First-principles data

Q: What does r2SCAN meta-GGA give for Ga₂PdNi (space group P2₁)?
A: The imaginary part of the interband dielectric function at 0.5 eV is 46, the imaginary part of the interband dielectric function at 0.75 eV is 45, the imaginary part of the interband dielectric function at 1 eV is 27, the imaginary part of the interband dielectric function at 1.25 eV is 26, the imaginary part of the interband dielectric function at 1.5 eV is 28 and the imaginary part of the interband dielectric function at 2 eV is 26.

Q: What does r2SCAN meta-GGA give for GaAu₂Mg₄ (space group R3̄m)?
A: The imaginary part of the interband dielectric function at 3 eV is 4.7 and the imaginary part of the interband dielectric function at 5 eV is 3.6.